cubic yttria, vacant O site (Va_O), charge -1, spin 1/2, about C1 symmetry, nucleus: Y with 5 O at 2.23 to 2.33 Å, 3.55 Å from the atom with the most spin
functional: PBEsol on HSE06 geometries
atomic spin population (Voronoi partitioning): 0.005 electrons

Sr-doped tetragonal (P42/nmc) ZrO2 with Sr on 3.12% of cation sites and compensating vacancies on 1.56% of O sites, Zr31SrO63 SQS supercell, one configuration, matched to the polar phase's (111) plane at -1% biaxial strain, own lowest-energy orientation
functional: LDA
remark: not checked against measurements
short lattice constant of the pseudocubic cell: 5.041 Å
length of the middle pseudocubic axis: 5.042 Å
longest pseudocubic lattice parameter: 5.118 Å

gallium(III) arsenide [F-43m], Ga substituting for As at an undissociated screw dislocation, Burgers vector 1/2⟨110⟩, line along ⟨110⟩, core structure: glide set, reconstructed with a double period, one defect per 16.0 Å of line
functional: r2SCAN
remark: this method missed its lab check in Si
defect–dislocation binding energy at midgap EF, q = 0 at the core and q = -1 in the bulk, positive for attraction: 1.32 eV
defect–dislocation binding energy for q = 0, positive for attraction: 1.59 eV
defect–dislocation binding energy for q = -1, positive for attraction: 1.32 eV
defect–dislocation binding energy for q = -2, positive for attraction: 1.13 eV

Si-doped β-Ga2O3 (C2/m, 2.5% of Ga sites substituted, 9.5×10²⁰ cm⁻³), neutral dopant in a periodic supercell, site coordinated by 4 O, undoped r2SCAN lattice parameters, without SOC
functional: TASK on r2SCAN geometries
remark: the same calculation in HSE06 missed its lab check
height of the Fermi level above the valence band top: 4.994 eV
energy upshift ΔE of the fundamental absorption edge: 0.947 eV
electron optical mass: 0.441 m_e
unscreened Drude plasma energy: 1.73 eV